Calculated properties

Crystal, Symmetry, Method, Result, expt.
Ca2Mo3O8, P-1, r²SCAN+U shifted to the HSE06 gap, n(589 nm) at 26° from c 2.08; refractive index at 589 nm in a direction 7° from the a axis 2.28; refractive index n at 15° from [010] (λ = 589 nm) 2.64, -
beta-lithium orthotantalate, -, r²SCAN shifted to the HSE06 gap, refractive index at 589 nm in a direction 58° from the a axis 1.92; refractive index at 589 nm for light polarized along b 1.94; n(589 nm) at 31° from c 1.95, -
Ca2ScAlSe5, Cmc21, r²SCAN shifted to the HSE06 gap, RI at 589 nm (along a) 2.68; refractive index at 589 nm for light polarized along b 2.63; real part of the refractive index for E ∥ c at 589 nm 2.65, -
Tl3PbI5, P212121, r²SCAN+rVV10 shifted to the HSE06 gap, RI at 589 nm (along a) 2.75; refractive index at 589 nm for light polarized along b 2.79; real part of the refractive index for E ∥ c at 589 nm 2.79, -
K2NaH2Cl, P4/mmm, r²SCAN shifted to the HSE06 gap, ordinary-ray index of refraction at a wavelength of 589 nm 1.61; real part of the refractive index for E ∥ c at 589 nm 1.64, -
PbCeAg2Br8, P-1, r²SCAN+rVV10 shifted to the HSE06 gap, refractive index n at 46° from [010] (λ = 589 nm) 2.02; refractive index at 589 nm in a direction 33° from the a axis 2.36; n(589 nm) at 28° from c 2.55, -
Ag3AmF7, Cm, r²SCAN shifted to the HSE06 gap, refractive index at 589 nm for light polarized along b 2.07; refractive index at 589 nm in a direction 56° from the a axis 2.04; n(589 nm) at 19° from c 2.32, -
BiI3 (bismuth triiodide), P-31m, r²SCAN+rVV10 shifted to the HSE06 gap, ordinary-ray index of refraction at a wavelength of 589 nm 2.99; real part of the refractive index for E ∥ c at 589 nm 2.87, "BiI3 (R-3): refractive index 2.48 (single crystal, in the basal plane), refractive index 2.26 (single crystal, along c)"
Pb4Te3I2, C2/m, r²SCAN+rVV10 shifted to the HSE06 gap, n(589 nm) at 46° from c 4.27; refractive index at 589 nm in a direction 18° from the a axis 5.38; refractive index at 589 nm for light polarized along b 5.77, -
Tl2CaP4O12, I-4, r²SCAN shifted to the HSE06 gap, ordinary-ray index of refraction at a wavelength of 589 nm 1.74; real part of the refractive index for E ∥ c at 589 nm 1.80, -
LiTlIn2I4, P2/m, r²SCAN+rVV10 shifted to the HSE06 gap, refractive index at 589 nm for light polarized along b 2.75; refractive index at 589 nm in a direction 32° from the a axis 2.78; n(589 nm) at 51° from c 2.81, -
Na4IrO5, P-1, r²SCAN shifted to the HSE06 gap, refractive index n at 18° from [010] (λ = 589 nm) 2.40; n(589 nm) at 28° from c 2.62; refractive index at 589 nm in a direction 50° from the a axis 2.73, -
K2MnO4 (potassium manganate), Pnma, r²SCAN+U shifted to the HSE06 gap, RI at 589 nm (along a) 2.07; refractive index at 589 nm for light polarized along b 2.03; real part of the refractive index for E ∥ c at 589 nm 2.01, -
CsLiNpBr5, P-1, r²SCAN+rVV10 shifted to the HSE06 gap, n(589 nm) at 17° from c 1.77; refractive index n at 32° from [010] (λ = 589 nm) 1.78; refractive index at 589 nm in a direction 55° from the a axis 1.81, -
BiInGa2S6, C2/c, r²SCAN shifted to the HSE06 gap, refractive index at 589 nm in a direction 36° from the a axis 2.93; refractive index at 589 nm for light polarized along b 2.98; n(589 nm) at 47° from c 3.01, -
BaPr2MnS5, I4/mcm, r²SCAN shifted to the HSE06 gap, ordinary-ray index of refraction at a wavelength of 589 nm 2.76; real part of the refractive index for E ∥ c at 589 nm 2.80, -
K2Sc2ZrTe6, C2/m, r²SCAN+rVV10 shifted to the HSE06 gap, index of refraction at 589 nm for light polarized perpendicular to the ab-plane 3.02; refractive index at 589 nm for light polarized along b 3.68; RI at 589 nm (along a) 3.72, -
MgTaF6, P-1, r²SCAN shifted to the HSE06 gap, refractive index n at 25° from [010] (λ = 589 nm) 1.49; n(589 nm) nearly ⊥ ab 1.49; refractive index at 589 nm in a direction 5° from the a axis 1.50, -
CsRa2Cr2F11, I4/mmm, r²SCAN+U shifted to the HSE06 gap, ordinary-ray index of refraction at a wavelength of 589 nm 1.52; real part of the refractive index for E ∥ c at 589 nm 1.51, -
CsRbIn2I8, R-3, r²SCAN shifted to the HSE06 gap + spin-orbit coupling, ordinary-ray index of refraction at a wavelength of 589 nm 2.03; real part of the refractive index for E ∥ c at 589 nm 1.99, -
AgCuSbO4, Imma, r²SCAN shifted to the HSE06 gap, RI at 589 nm (along a) 2.40; refractive index at 589 nm for light polarized along b 2.66; real part of the refractive index for E ∥ c at 589 nm 2.31, -
Cu(OH)F, P21/c, r²SCAN+rVV10 shifted to the HSE06 gap, refractive index at 589 nm in a direction 4° from the a axis 1.64; refractive index at 589 nm for light polarized along b 1.73; n(589 nm) nearly ⊥ ab 1.74, -
SrVO3, P21/m, r²SCAN+U shifted to the HSE06 gap, n(589 nm) at 5° from c 1.87; refractive index at 589 nm for light polarized along b 1.90; RI at 589 nm (almost normal to the bc plane) 2.11, -
CsAgF3, I4/mcm, r²SCAN shifted to the HSE06 gap, ordinary-ray index of refraction at a wavelength of 589 nm 2.41; real part of the refractive index for E ∥ c at 589 nm 3.87, -